When Ge2SbGaTe5 (P3m1) (+1.2% biaxial strain in the (0001) plane) is calculated with rev-vdW-DF2, the strain along the (0001) plane normal is -1.400 %.